Computed values

gaseous MoO2H(iPr-amd)⁺, doublet, rearranged, cation of: (N,N'-diisopropylacetamidinato)hydridodioxomolybdenum by ωB97X-D3(BJ) → minimum Mo-O distance 1.646 Å, minimum Mo-H distance 2.634 Å, minimum Mo-N distance 2.005 Å